Within DFT (r2SCAN), KAgZnS2 [P2/c] (on the lattice of KAgCdS2) is found to have a mean distance to the nearest neighbour of 2.545 Å and a mean distance from the Zn site to its 4 nearest neighbours of 2.449 Å.
La3N2 [R-3m] (on the lattice of Y3N2) was studied in r2SCAN+D3(BJ), where its mean distance to the nearest neighbour equals 2.505 Å and its mean distance from the La site to its first shell of neighbours equals 2.537 Å.
Within DFT (r2SCAN), In2B5N6P [R3m] (on the lattice of Ga2B5N6P) is found to have a mean distance to the nearest neighbour of 1.598 Å and a mean distance from the In site to its 4 nearest neighbours of 1.992 Å.
Within DFT (r2SCAN), Ga4AlAs3Sb2 [R3m] (+2.4% biaxial strain in the (10-10) plane, other dimensions held) is found to have a mean distance to the nearest neighbour of 2.539 Å, a shortest distance from Sb to its first shell of neighbours of 2.613 Å and a longest distance from Sb to its first shell of neighbours of 2.715 Å.
AlB2-type CrB2 [P6/mmm] (+1.5% shear strain between [1-100] and [11-20]) was studied in DFT (r2SCAN), where its mean distance to the nearest neighbour equals 1.906 Å, its shortest distance from Cr to its first shell of neighbours equals 2.292 Å and its longest distance from Cr to its first shell of neighbours equals 2.311 Å.
Within hybrid DFT (HSE06), ordered Mg0.4Cd0.2Zn0.4Se [R3m] (on the lattice of Mg2CdZn2S5) is found to have a mean distance to the nearest neighbour of 2.412 Å and a mean distance from the Se site to its 4 nearest neighbours of 2.433 Å.
Within DFT (r2SCAN), In2GaPSb2 [P3m1] (on the lattice of In2GaAsSb2) is found to have a mean distance to the nearest neighbour of 2.668 Å and a mean distance from the P site to its 4 nearest neighbours of 2.650 Å.
ordered InAs0.8Sb0.2 [I-4] (+2.4% shear strain between [001] and [110]) was studied in DFT (r2SCAN), where its mean distance to the nearest neighbour equals 2.660 Å, its shortest distance from Sb to its first shell of neighbours equals 2.799 Å and its longest distance from Sb to its first shell of neighbours equals 2.820 Å.
Li4SrSb2 [R-3m] (+3% shear strain between [1-100] and [0001]) was studied in hybrid DFT (HSE06), where its mean distance to the nearest neighbour equals 2.851 Å, its shortest distance from Sb to its first shell of neighbours equals 2.722 Å and its longest distance from Sb to its first shell of neighbours equals 3.040 Å.
Within DFT (r2SCAN), In2SnSTe2 [P3m1] (on the lattice of In2GeSTe2) is found to have a mean distance to the nearest neighbour of 2.957 Å and a mean distance from the Sn site to its 6 nearest neighbours of 3.019 Å.
Within DFT (PBEsol), Zn2As2O7 [C2/m] (remark: doubtful) is found to have a mean distance to the nearest neighbour of 1.754 Å, a lattice constant a of 6.568 Å, a lattice constant b of 8.497 Å and a β of the conventional cell of 103.6 °.
Ga4AlP2As3 [R3m] (+3% biaxial strain in the (0001) plane, other dimensions held) was studied in hybrid DFT (HSE06), where its mean distance to the nearest neighbour equals 2.442 Å, its shortest distance from P to its first shell of neighbours equals 2.388 Å and its longest distance from P to its first shell of neighbours equals 2.465 Å.